Calculated properties

bismuth indate in No. 62 / r2SCAN shifted to the HSE06 gap + SOC / optical absorption edge at 1 μm⁻¹ (direct transitions only) 3.52 eV / theoretical energy difference ΔE (absorption onset minus band gap) 0.12 eV / optical absorption edge at 10 μm⁻¹ (direct transitions only) 3.76 eV / α_dir(589 nm) 0.00 per μm / maximum theoretical PV efficiency for a 0.5-micrometer-thick absorber (direct absorption only) 1.1 %